{"compound": "clean Mo(110)", "system": "one impact of a neutral 25 eV H atom, perpendicular impact, aimed 0.87 Å laterally from a surface Mo at the very top and 0.84 Å from a deeper Mo 2.1 Å beneath the top, 0 K slab, at the instant of greatest force on the projectile", "method": "PBEsol on r²SCAN geometries", "remark": "not checked against measurements; one trajectory, not a mean; leaves out the loss to the electrons, which may be larger", "E_pot relative to the resting slab plus the isolated projectile [eV]": 21.96}
{"compound": "α-quartz SiO2(0001) with 9.7 geminal silanols per nm², after adding 2.8 HCl per nm²", "system": "one impact of a neutral 50 eV Ar atom, incident along the normal, on a line that passes 1.88 Å from Cl 2.1 Å above the top and 0.48 Å from H 0.6 Å above the top, slab at 0 K, at the moment of the greatest force on the projectile", "method": "r²SCAN", "remark": "not checked against measurements; one trajectory, not a mean", "E_pot relative to the resting slab plus the isolated projectile [eV]": 14.89}
{"compound": "Br-passivated 2×1 Si(100) surface with each dimer atom capped by a single Br", "system": "one impact of a neutral 75 eV Ar atom, polar angle 0°, aim 0.1 Å from highest Si, trajectory clearing Br at 2.1 Å above the top by 0.77 Å and Si at the top by 0.10 Å, T_slab = 0 K, at F_max on the projectile", "method": "RPBE on r²SCAN geometries", "remark": "not checked against measurements; one trajectory, not a mean", "E_pot relative to the resting slab plus the isolated projectile [eV]": 35.32}
{"compound": "HfO2(-111) (monoclinic, fluorinated, 18.3 F/nm²)", "system": "one impact of a neutral 50 eV Xe atom, polar angle 0°, aim 0.1 Å from highest Hf, trajectory clearing F at 1.8 Å above the top by 0.54 Å and Hf at the top by 0.10 Å, T_slab = 0 K, at F_max on the projectile", "method": "RPBE on r²SCAN geometries", "remark": "not checked against measurements; one trajectory, not a mean", "E_pot relative to the resting slab plus the isolated projectile [eV]": 20.36}